Simulation summary

According to LAK on r²SCAN geometries, an In atom (with a share of the trapped electrons; neighbours O at 2.11, 2.20 and 2.20 Å; nearest metal Zn at 2.87 Å; 3.75 Å from the defect) at an O vacancy holding one H (charge -1; as H on metal; the missing O was bonded to 1 In and 2 Ga; nearest metals Ga at 1.7 Å, Ga at 1.8 Å, In at 2.5 Å, Ga at 3.4 Å and Zn at 3.4 Å) in InGaZnO<sub>4</sub> (amorphous, quench rate = 270 K/ps) (remark: such values missed their lab check, which had only other elements; a learned potential made the glass; metals trap two of the electrons, and in HSE06 such forms are almost never as stable as charge +1; includes a lasting rearrangement of the glass) has a ¹¹⁵In nuclear quadrupole coupling constant (C_Q) of -359 MHz and a quadrupolar asymmetry of 0.35.